MoRe2Ti (I4/mmm) was studied in r²SCAN, where its crystallographic density D_x equals 14.23 g/cm^3, its decomposition energy (negative if stable) equals -25 meV per atom, its cohesive energy equals 6.68 eV per atom and its density of states at the Fermi level equals 0.32 per eV per atom.
Within r²SCAN, Sr3BiF4 (P4/mmm) is found to have a crystallographic density D_x of 5.43 g/cm^3, a decomposition energy (negative if stable) of -1 meV per atom, a cohesive energy of 4.83 eV per atom and a density of states at the Fermi level of 0.09 per eV per atom.